At the r2SCAN+rVV10 level, the etch step (*Si)2(*SiCl)SiCl + Br(g) → Si-Br-Si, with the radical bridging the two atoms whose bond has parted (Br• breaking the Si-Si dimer bond) on Si(100)-(2×1):Cl with one Cl on each dimer atom (simulation cell with a 1.18 nm² cross-section parallel to the surface) (remark: other bonds change too; the saddle covers only part of the step) shows a Si-Br distance at the transition state (a bond that the reaction forms) of 3.44 Å, a Si-Si distance at the transition state (a bond that the reaction breaks) of 2.44 Å and a lower bound on the transition state's imaginary frequency of 81 cm-1.